Computed values

W(C₂H₄) adsorbate on W(110) / rev-vdW-DF2 / W-H bond length within the adsorbate: 2.10 Å